Crystal; Space group; System; lab value; Theory; Result
Mg2BrI3; Pm; +3% uniaxial strain along [010]; -; r2SCAN+D3(BJ); lowest q = 0 optical phonon frequency ν_opt (minus sign if imaginary) 64.03 cm^-1
Cd2GaAlZn4Ba2; Amm2; -; -; r2SCAN; lowest q = 0 optical phonon frequency ν_opt (minus sign if imaginary) 44.30 cm^-1
calcium tantalum niobium nitride (Ca4TaNbN6); C2; -; -; PBEsol; lowest q = 0 optical phonon frequency ν_opt (minus sign if imaginary) -92.85 cm^-1
Ca-La-Au compound CaLaAu4; Imm2; -; -; r2SCAN; lowest q = 0 optical phonon frequency ν_opt (minus sign if imaginary) 41.16 cm^-1
PoTeSe4; P2/m; +1.8% shear strain between [100] and [010]; -; rVV10; lowest q = 0 optical phonon frequency ν_opt (minus sign if imaginary) 16.59 cm^-1
sodium lithium tantalum sulfide (NaLiTa2S4); P-3m1; -; -; HSE06; lowest q = 0 optical phonon frequency ν_opt (minus sign if imaginary) 44.67 cm^-1
indium titanium fluoride (In2TiF6); C2/m; -; -; PBEsol; "lowest q = 0 optical phonon frequency ν_opt (minus sign if imaginary) 32.30 cm^-1; direction-averaged optical dielectric constant 4.010; directionally averaged long-wavelength refractive index 2.002"
francium rubidium silver arsenide (FrRb2Ag3As2); R-3m; -; -; PBEsol; lowest q = 0 optical phonon frequency ν_opt (minus sign if imaginary) 41.51 cm^-1
CdSiN2; I-42d; -; -; SOGGA; lowest q = 0 optical phonon frequency ν_opt (minus sign if imaginary) 124.6 cm^-1
Ag-Sn compound Ag5Sn; P-62m; -; -; PET-OMAD-S (machine-learned potential); lowest q = 0 optical phonon frequency ν_opt (minus sign if imaginary) 56.28 cm^-1
tungsten aluminum boride (W8Al3B); P422; -; -; MACE-MPA-0 (machine-learned potential); lowest q = 0 optical phonon frequency ν_opt (minus sign if imaginary) 74.84 cm^-1
Ni-Pt-Al compound Ni2PtAl3; Cmmm; constrained to the Ni2CuAl3 lattice; -; EAM (force field); lowest q = 0 optical phonon frequency ν_opt (minus sign if imaginary) -50.00 cm^-1
magnesium titanium oxide (Mg6TiO8); Fm-3m; -; -; PET-OMat-S (machine-learned potential); "lowest q = 0 optical phonon frequency ν_opt (minus sign if imaginary) 181.5 cm^-1; mean phonon thermal conductivity κ_ph at a temperature of 300 K 10.18 W/(m·K); average lattice thermal conductivity of the isotopically pure crystal at 300 K 10.34 W/(m·K)"
BAl3P2As2; Pmm2; -; -; PET-OMat-S (machine-learned potential); "lowest q = 0 optical phonon frequency ν_opt (minus sign if imaginary) 76.33 cm^-1; mean phonon thermal conductivity κ_ph at a temperature of 300 K 26.00 W/(m·K); average lattice thermal conductivity of the isotopically pure crystal at 300 K 26.09 W/(m·K)"
calcium beryllium arsenide (CaBe5As4); P-3m1; -; -; PET-MAD-S 1.6 (machine-learned potential); lowest q = 0 optical phonon frequency ν_opt (minus sign if imaginary) -220.2 cm^-1
In3IrAu2; P4/mmm; on the lattice of Mg3IrAu2; -; PBEsol; lowest q = 0 optical phonon frequency ν_opt (minus sign if imaginary) 61.81 cm^-1
vanadium antimonide (VSb2); I4/mcm; -1% biaxial strain parallel to (110); -; PBEsol; lowest q = 0 optical phonon frequency ν_opt (minus sign if imaginary) 109.8 cm^-1
IrPtGe4; P4/mmm; -; -; PBEsol; lowest q = 0 optical phonon frequency ν_opt (minus sign if imaginary) 93.40 cm^-1
SrCuGe; P63/mmc; -0.8% biaxial strain in the (11-20) plane; -; HSE06; lowest q = 0 optical phonon frequency ν_opt (minus sign if imaginary) 68.46 cm^-1
Si3CSn2; Imm2; -0.75% biaxial strain parallel to (100); -; PET-OMAD-S (machine-learned potential); lowest q = 0 optical phonon frequency ν_opt (minus sign if imaginary) 53.41 cm^-1
anatase HfO2; -; +1% uniaxial strain parallel to [001]; "unstrained HfO2 (monoclinic, P21/c): thermal conductivity 1.14 W/(m K); unstrained HfO2 (phase not stated): thermal conductivity 1.73 W/(m K) (ceramic), thermal conductivity 1.14 W/(m K) (298 to 698 K)"; PBEsol; "lowest q = 0 optical phonon frequency ν_opt (minus sign if imaginary) 116.0 cm^-1; mean phonon thermal conductivity κ_ph at a temperature of 300 K 16.49 W/(m·K); lattice contribution to the thermal conductivity normal to the c axis at 300 K 20.27 W/(m·K); lattice thermal conductivity parallel to c (300 K) 8.921 W/(m·K); average lattice thermal conductivity of the isotopically pure crystal at 300 K 16.55 W/(m·K)"
Ga3AlAsSb3; Pmm2; -; -; r2SCAN; lowest q = 0 optical phonon frequency ν_opt (minus sign if imaginary) 57.15 cm^-1
calcium zinc germanide (CaZnGe2); R-3m; -; -; PET-OMAD-S (machine-learned potential); lowest q = 0 optical phonon frequency ν_opt (minus sign if imaginary) 61.00 cm^-1
LiNbO3-type TiMgO3; -; +1% uniaxial strain parallel to [11-20]; unstrained TiMgO3 (geikielite (hexagonal), R-3): refractive index 2.19 (mean index); r2SCAN; "lowest q = 0 optical phonon frequency ν_opt (minus sign if imaginary) 247.2 cm^-1; direction-averaged optical dielectric constant 4.694; directionally averaged long-wavelength refractive index 2.167"